First-principles data

r²SCAN+rVV10 gives melt-quenched amorphous 63.7Y2O3·13.3Al2O3·23HfO2 (remark: a learned potential made the glass) a vibrational specific heat (harmonic, T = 500 K) of 0.498 J g⁻¹ K⁻¹ and a vibrational specific heat (harmonic, T = 600 K) of 0.513 J g⁻¹ K⁻¹.
r²SCAN+rVV10 gives amorphous Ge36Sb16Te31Se17 (remark: a learned potential made the glass) a vibrational specific heat (harmonic, T = 500 K) of 0.250 J g⁻¹ K⁻¹ and a vibrational specific heat (harmonic, T = 600 K) of 0.251 J g⁻¹ K⁻¹.
DFT (r2SCAN) predicts that amorphous Al75Y13.3Ni11.7 (remark: a learned potential made the glass) has a vibrational specific heat (harmonic, T = 100 K) of 0.320 J g⁻¹ K⁻¹, a vibrational specific heat (harmonic, T = 150 K) of 0.446 J g⁻¹ K⁻¹, a vibrational specific heat (harmonic, T = 200 K) of 0.515 J g⁻¹ K⁻¹, a vibrational specific heat (harmonic, T = 250 K) of 0.555 J g⁻¹ K⁻¹, a vibrational specific heat (harmonic, T = 300 K) of 0.579 J g⁻¹ K⁻¹ and a vibrational specific heat (harmonic, T = 400 K) of 0.605 J g⁻¹ K⁻¹.
r²SCAN+rVV10 predicts that amorphous Si70Y24Al6 oxynitride with 50% N (remark: a learned potential made the glass) has a vibrational specific heat (harmonic, T = 500 K) of 0.769 J g⁻¹ K⁻¹ and a vibrational specific heat (harmonic, T = 600 K) of 0.816 J g⁻¹ K⁻¹.
r²SCAN+rVV10 gives melt-quenched amorphous 60ZrO2·40SrO (remark: a learned potential made the glass) a vibrational specific heat (harmonic, T = 500 K) of 0.513 J g⁻¹ K⁻¹ and a vibrational specific heat (harmonic, T = 600 K) of 0.527 J g⁻¹ K⁻¹.
r²SCAN+rVV10 predicts that melt-quenched amorphous Ge40Te27S33 (remark: a learned potential made the glass) has a vibrational specific heat (harmonic, T = 500 K) of 0.327 J g⁻¹ K⁻¹ and a vibrational specific heat (harmonic, T = 600 K) of 0.330 J g⁻¹ K⁻¹.
r²SCAN+rVV10 gives melt-quenched amorphous 83ZnO·6.4Ga2O3·10.6WO3 (remark: a learned potential made the glass) a vibrational specific heat (harmonic, T = 500 K) of 0.521 J g⁻¹ K⁻¹ and a vibrational specific heat (harmonic, T = 600 K) of 0.537 J g⁻¹ K⁻¹.
r²SCAN+rVV10 predicts that melt-quenched amorphous 58.8TiO2·17.6Al2O3·23.5HfO2 (remark: a learned potential made the glass) has a vibrational specific heat (harmonic, T = 500 K) of 0.634 J g⁻¹ K⁻¹ and a vibrational specific heat (harmonic, T = 600 K) of 0.661 J g⁻¹ K⁻¹.
r²SCAN+rVV10 predicts that melt-quenched amorphous Hf0.65Zr0.35O1.021N0.653 (remark: a learned potential made the glass) has a vibrational specific heat (harmonic, T = 100 K) of 0.123 J g⁻¹ K⁻¹, a vibrational specific heat (harmonic, T = 150 K) of 0.182 J g⁻¹ K⁻¹, a vibrational specific heat (harmonic, T = 200 K) of 0.229 J g⁻¹ K⁻¹, a vibrational specific heat (harmonic, T = 250 K) of 0.265 J g⁻¹ K⁻¹, a vibrational specific heat (harmonic, T = 300 K) of 0.291 J g⁻¹ K⁻¹ and a vibrational specific heat (harmonic, T = 400 K) of 0.324 J g⁻¹ K⁻¹.
r²SCAN+rVV10 predicts that melt-quenched amorphous 82.4HfO2·17.6Nb2O5 (remark: a learned potential made the glass) has a vibrational specific heat (harmonic, T = 100 K) of 0.130 J g⁻¹ K⁻¹, a vibrational specific heat (harmonic, T = 150 K) of 0.196 J g⁻¹ K⁻¹, a vibrational specific heat (harmonic, T = 200 K) of 0.247 J g⁻¹ K⁻¹, a vibrational specific heat (harmonic, T = 250 K) of 0.286 J g⁻¹ K⁻¹, a vibrational specific heat (harmonic, T = 300 K) of 0.315 J g⁻¹ K⁻¹ and a vibrational specific heat (harmonic, T = 400 K) of 0.352 J g⁻¹ K⁻¹.
r²SCAN+rVV10 gives melt-quenched amorphous Al0.6Si0.4O1.016N0.456 (remark: a learned potential made the glass) a vibrational specific heat (harmonic, T = 100 K) of 0.209 J g⁻¹ K⁻¹, a vibrational specific heat (harmonic, T = 150 K) of 0.374 J g⁻¹ K⁻¹, a vibrational specific heat (harmonic, T = 200 K) of 0.522 J g⁻¹ K⁻¹, a vibrational specific heat (harmonic, T = 250 K) of 0.647 J g⁻¹ K⁻¹, a vibrational specific heat (harmonic, T = 300 K) of 0.749 J g⁻¹ K⁻¹ and a vibrational specific heat (harmonic, T = 400 K) of 0.897 J g⁻¹ K⁻¹.
r²SCAN+rVV10 predicts that melt-quenched amorphous 63.2SiO2·31.6CaO·5.3Al2O3 (remark: a learned potential made the glass) has a vibrational specific heat (harmonic, T = 500 K) of 0.933 J g⁻¹ K⁻¹ and a vibrational specific heat (harmonic, T = 600 K) of 0.985 J g⁻¹ K⁻¹.
r²SCAN+rVV10 predicts that melt-quenched amorphous Hf0.7Si0.3O0.8N0.8 (remark: a learned potential made the glass) has a vibrational specific heat (harmonic, T = 500 K) of 0.353 J g⁻¹ K⁻¹ and a vibrational specific heat (harmonic, T = 600 K) of 0.368 J g⁻¹ K⁻¹.
r²SCAN+rVV10 predicts that melt-quenched amorphous 19ZnO·81TeO2 (remark: a learned potential made the glass) has a vibrational specific heat (harmonic, T = 100 K) of 0.193 J g⁻¹ K⁻¹, a vibrational specific heat (harmonic, T = 150 K) of 0.264 J g⁻¹ K⁻¹, a vibrational specific heat (harmonic, T = 200 K) of 0.316 J g⁻¹ K⁻¹, a vibrational specific heat (harmonic, T = 250 K) of 0.354 J g⁻¹ K⁻¹, a vibrational specific heat (harmonic, T = 300 K) of 0.382 J g⁻¹ K⁻¹ and a vibrational specific heat (harmonic, T = 400 K) of 0.418 J g⁻¹ K⁻¹.
r²SCAN+rVV10 predicts that amorphous Ge49Te32Se19 (remark: a learned potential made the glass) has a vibrational specific heat (harmonic, T = 100 K) of 0.205 J g⁻¹ K⁻¹, a vibrational specific heat (harmonic, T = 150 K) of 0.237 J g⁻¹ K⁻¹, a vibrational specific heat (harmonic, T = 200 K) of 0.251 J g⁻¹ K⁻¹, a vibrational specific heat (harmonic, T = 250 K) of 0.258 J g⁻¹ K⁻¹, a vibrational specific heat (harmonic, T = 300 K) of 0.263 J g⁻¹ K⁻¹ and a vibrational specific heat (harmonic, T = 400 K) of 0.267 J g⁻¹ K⁻¹.
r²SCAN+rVV10 predicts that melt-quenched amorphous 41.8Al2O3·41.1TiO2·17ZrO2 (remark: a learned potential made the glass) has a vibrational specific heat (harmonic, T = 500 K) of 0.846 J g⁻¹ K⁻¹ and a vibrational specific heat (harmonic, T = 600 K) of 0.885 J g⁻¹ K⁻¹.
r²SCAN+rVV10 gives melt-quenched amorphous Si8B35C57 (2.946 g/cm3) (remark: a learned potential made the glass; the glass is under strong stress) a vibrational specific heat (harmonic, T = 100 K) of 0.118 J g⁻¹ K⁻¹, a vibrational specific heat (harmonic, T = 150 K) of 0.280 J g⁻¹ K⁻¹, a vibrational specific heat (harmonic, T = 200 K) of 0.465 J g⁻¹ K⁻¹, a vibrational specific heat (harmonic, T = 250 K) of 0.649 J g⁻¹ K⁻¹, a vibrational specific heat (harmonic, T = 300 K) of 0.821 J g⁻¹ K⁻¹ and a vibrational specific heat (harmonic, T = 400 K) of 1.11 J g⁻¹ K⁻¹.
r²SCAN+rVV10 predicts that melt-quenched amorphous 93.6TiO2·6.4Nb2O5 (remark: a learned potential made the glass) has a vibrational specific heat (harmonic, T = 500 K) of 0.776 J g⁻¹ K⁻¹ and a vibrational specific heat (harmonic, T = 600 K) of 0.806 J g⁻¹ K⁻¹.
r²SCAN+rVV10 predicts that amorphous Al71B29 oxide (remark: a learned potential made the glass) has a vibrational specific heat (harmonic, T = 500 K) of 1.07 J g⁻¹ K⁻¹ and a vibrational specific heat (harmonic, T = 600 K) of 1.14 J g⁻¹ K⁻¹.
DFT (r2SCAN) predicts that amorphous Fe73Co15Ta12 (remark: a learned potential made the glass; some cells are partly ordered) has a vibrational specific heat (harmonic, T = 100 K) of 0.197 J g⁻¹ K⁻¹, a vibrational specific heat (harmonic, T = 150 K) of 0.262 J g⁻¹ K⁻¹, a vibrational specific heat (harmonic, T = 200 K) of 0.294 J g⁻¹ K⁻¹, a vibrational specific heat (harmonic, T = 250 K) of 0.312 J g⁻¹ K⁻¹, a vibrational specific heat (harmonic, T = 300 K) of 0.322 J g⁻¹ K⁻¹ and a vibrational specific heat (harmonic, T = 400 K) of 0.333 J g⁻¹ K⁻¹.
r²SCAN+rVV10 gives melt-quenched amorphous Al0.54Y0.46O1.245N0.17 (remark: a learned potential made the glass) a vibrational specific heat (harmonic, T = 500 K) of 0.674 J g⁻¹ K⁻¹ and a vibrational specific heat (harmonic, T = 600 K) of 0.701 J g⁻¹ K⁻¹.
r²SCAN+rVV10 predicts that melt-quenched amorphous Si11As31Se31S27 (remark: a learned potential made the glass) has a vibrational specific heat (harmonic, T = 500 K) of 0.403 J g⁻¹ K⁻¹ and a vibrational specific heat (harmonic, T = 600 K) of 0.408 J g⁻¹ K⁻¹.
r²SCAN+rVV10 predicts that melt-quenched amorphous Ga7Ge13Te80 (remark: a learned potential made the glass) has a vibrational specific heat (harmonic, T = 100 K) of 0.174 J g⁻¹ K⁻¹, a vibrational specific heat (harmonic, T = 150 K) of 0.193 J g⁻¹ K⁻¹, a vibrational specific heat (harmonic, T = 200 K) of 0.202 J g⁻¹ K⁻¹, a vibrational specific heat (harmonic, T = 250 K) of 0.206 J g⁻¹ K⁻¹, a vibrational specific heat (harmonic, T = 300 K) of 0.208 J g⁻¹ K⁻¹ and a vibrational specific heat (harmonic, T = 400 K) of 0.211 J g⁻¹ K⁻¹.
DFT (r2SCAN) gives a-Zr50Ti19Si31 (remark: a learned potential made the glass) a vibrational specific heat (harmonic, T = 100 K) of 0.215 J g⁻¹ K⁻¹, a vibrational specific heat (harmonic, T = 150 K) of 0.287 J g⁻¹ K⁻¹, a vibrational specific heat (harmonic, T = 200 K) of 0.325 J g⁻¹ K⁻¹, a vibrational specific heat (harmonic, T = 250 K) of 0.347 J g⁻¹ K⁻¹, a vibrational specific heat (harmonic, T = 300 K) of 0.360 J g⁻¹ K⁻¹ and a vibrational specific heat (harmonic, T = 400 K) of 0.374 J g⁻¹ K⁻¹.
r²SCAN+rVV10 predicts that melt-quenched amorphous 73TiO2·27PbO (remark: a learned potential made the glass) has a vibrational specific heat (harmonic, T = 500 K) of 0.512 J g⁻¹ K⁻¹ and a vibrational specific heat (harmonic, T = 600 K) of 0.529 J g⁻¹ K⁻¹.
r²SCAN+rVV10 gives melt-quenched amorphous 77Ta2O5·23TiO2 (remark: a learned potential made the glass) a vibrational specific heat (harmonic, T = 500 K) of 0.371 J g⁻¹ K⁻¹ and a vibrational specific heat (harmonic, T = 600 K) of 0.385 J g⁻¹ K⁻¹.
r²SCAN+rVV10 predicts that melt-quenched amorphous 63.6Ga2O3·23.4In2O3·13.1ZnO (remark: a learned potential made the glass) has a vibrational specific heat (harmonic, T = 500 K) of 0.527 J g⁻¹ K⁻¹ and a vibrational specific heat (harmonic, T = 600 K) of 0.544 J g⁻¹ K⁻¹.
r²SCAN+rVV10 gives amorphous AlN (remark: a learned potential made the glass) a vibrational specific heat (harmonic, T = 500 K) of 1.00 J g⁻¹ K⁻¹ and a vibrational specific heat (harmonic, T = 600 K) of 1.06 J g⁻¹ K⁻¹.
r²SCAN+rVV10 gives melt-quenched amorphous Si46C14N13H27 (2.032 g/cm3) (remark: a learned potential made the glass) a vibrational specific heat (harmonic, T = 500 K) of 1.10 J g⁻¹ K⁻¹ and a vibrational specific heat (harmonic, T = 600 K) of 1.18 J g⁻¹ K⁻¹.
r²SCAN+rVV10 gives melt-quenched amorphous 49.6Al2O3·37.4SiO2·13Y2O3 (remark: a learned potential made the glass) a vibrational specific heat (harmonic, T = 500 K) of 0.860 J g⁻¹ K⁻¹ and a vibrational specific heat (harmonic, T = 600 K) of 0.906 J g⁻¹ K⁻¹.
DFT (r2SCAN) gives a-Co55Fe18Sc5B22 (remark: a learned potential made the glass) a vibrational specific heat (harmonic, T = 500 K) of 0.498 J g⁻¹ K⁻¹ and a vibrational specific heat (harmonic, T = 600 K) of 0.507 J g⁻¹ K⁻¹.
r²SCAN+rVV10 predicts that amorphous B60Si40 oxide (remark: a learned potential made the glass) has a vibrational specific heat (harmonic, T = 500 K) of 1.10 J g⁻¹ K⁻¹ and a vibrational specific heat (harmonic, T = 600 K) of 1.19 J g⁻¹ K⁻¹.